Computed values

With HSE, we obtain for W on In's site next to a vacancy of Ga in InGaZnO4 (P2/m) (Ga and Zn ordered in rows, charge +2, spin 1, on the In site with 6 O at a mean 2.19 Å, about C1 symmetry, nucleus: Zn with 4 O at 1.92 to 2.00 Å, 4.09 Å from the atom with the most spin) (remark: the isotropic part lacks core polarization) an isotropic ⁶⁷Zn hyperfine coupling a of -13.7 MHz and an axial ⁶⁷Zn hyperfine coupling b (A∥ = a + 2b) of 1.66 MHz.
With HSE, we obtain for the H–N complex (H_i–N_O) in wurtzite zinc oxide (P6_3mc) (charge +1, spin 1/2, about Cs symmetry, nucleus: Zn with 3 O at 1.90 to 1.93 Å and 1 H at 2.09 Å, 2.76 Å from the atom with the most spin) (remark: the isotropic part lacks core polarization) an isotropic ⁶⁷Zn hyperfine coupling a of -8.52 MHz and an axial ⁶⁷Zn hyperfine coupling b (A∥ = a + 2b) of 0.94 MHz.